First-principles data

formula, system, method, work function φ [eV]
Al2Ru3Ti, "slab model of the (010) surface, parent-cubic {110} orientation, thickness of about 13 Å, with replacement of the outermost aluminum by silver", HSE03, 4.6